Simulation summary

At the r2SCAN-D4/SMD//B3LYP-D4 level, Ge–O bond cleavage in Ge(OH)₃-OGe(OH)₃ (a cluster model of GeO₂) by F⁻ in aqueous solution (no extra explicit H2O, [etchant] = 1 M, associative mechanism) (remark: this method missed its lab check; the vibrations don't confirm a saddle; with so few waters the barrier may be far off) shows an effective activation Gibbs energy at 25 °C (maximum rise above the lowest preceding minimum, reactants included) of 58.6 kJ/mol and a base-10 logarithm of the per-bond Eyring rate in s⁻¹ at 25 °C and an etchant concentration of 1 mol L⁻¹ of 2.5.
At the ωB97M-V/SMD//B3LYP-D4 level, acid hydrolysis of the Si–O bond in the SiO₂ cluster model Si(OH)F₂-OSiH₃ by aqueous H₃O⁺ (4 added explicit waters, c(etchant) = 1 mol/L, along the associative path) (remark: this method missed its lab check; probably too high, as the hydronium must stay beside the bond) shows an effective activation Gibbs energy at 25 °C (maximum rise above the lowest preceding minimum, reactants included) of 61.5 kJ/mol, a base-10 logarithm of the per-bond Eyring rate in s⁻¹ at 25 °C and an etchant concentration of 1 mol L⁻¹ of 2.0 and a decimal logarithm of the second-order Eyring rate coefficient per bond in dm³ mol⁻¹ s⁻¹ at 25 °C and infinite dilution of 2.0.
According to r2SCAN-D4/SMD//B3LYP-D4, Sn–O bond cleavage in SnF₃-OSn(OH)₃ (a cluster model of SnO₂) by F⁻ in aqueous solution (3 additional explicit water molecules, 1 M etchant, alternative to the lowest pathway found, incoming group binds to the metal first) (remark: this method missed its lab check; the metal has fewer neighbors than in many solids, so may react far more easily than its film; the metal may hold too few waters; ωB97M-V's barriers on metals are below measured ones; forms with a further bridge, which can be much lower, were left out) has an effective activation Gibbs energy at 25 °C (maximum rise above the lowest preceding minimum, reactants included) of 91.4 kJ/mol.
At the ωB97M-V/SMD//B3LYP-D4 level, the attack of HF in water that breaks the Si-Si bond of SiF₃-Si(SiH₃)₂GeH₃ (a model cluster for SiGe) (3 added explicit waters, c(etchant) = 1 mol/L, along the associative path) (remark: this method missed its lab check; B3LYP-D4 and ωB97M-V disagree, so the saddle may be misplaced) shows an effective activation Gibbs energy at 25 °C (maximum rise above the lowest preceding minimum, reactants included) of 87.5 kJ/mol, a base-10 logarithm of the per-bond Eyring rate in s⁻¹ at 25 °C and an etchant concentration of 1 mol L⁻¹ of -2.5 and a decimal logarithm of the second-order Eyring rate coefficient per bond in dm³ mol⁻¹ s⁻¹ at 25 °C and infinite dilution of -2.5.